Q: What does HSE06 give for ordered CdTe0.5S0.5 in P-4m2 (remark: doubtful: it includes the strain energy of another functional's geometry)?
A: The energy of mixing ΔE_mix (reference states: CdTe and CdS, both in space group F-43m) is 41.49 meV/atom.

Q: What does HSE06 give for Cd4TeS3 in P-43m (remark: doubtful: it includes the strain energy of another functional's geometry)?
A: The energy of mixing ΔE_mix (reference states: CdTe and CdS, both in space group F-43m) is 33.45 meV/atom.